First-principles data

NH2 adsorbed on Al/Co-terminated CoAl(110) precovered with 3.3 I per nm², 0.91 nm² cell; rev-vdW-DF2; net Bader charge on the adsorbate -0.66 e; work function change on adsorption -0.27 eV; highest harmonic wavenumber of the adsorbate 3399 cm-1
CH3C(CH3)NCCH2/NiSi(010) (Ni/Si-terminated, axis convention b < a < c); rev-vdW-DF2; net Bader charge on the adsorbate -1.75 e; work function change on adsorption (one adsorbate per 1.16 nm²) -0.32 eV; highest harmonic wavenumber of the adsorbate 3008 cm-1
W(NtBu)2(NMe2)2 adsorbed on chlorinated rutile TiO2(110), with 2.6 terminal Cl and 2.6 bridging Cl per nm², coverage 0.44 per nm², intact; r2SCAN+rVV10 (remark: the gap nearly closes, so it's sensitive to the cell and method); net Bader charge on the adsorbate 0.45 e; vacuum level shift on adsorption -1.17 eV; magnitude of the adsorbate's Hirshfeld spin moment 0.48 μB
CH2C(C)O adsorbed on Al/Cu-terminated η2-CuAl(001) (axes b < c < a); rev-vdW-DF2; net Bader charge on the adsorbate -2.39 e; work function change on adsorption (one adsorbate per 1.23 nm²) 0.26 eV; highest harmonic wavenumber of the adsorbate 3086 cm-1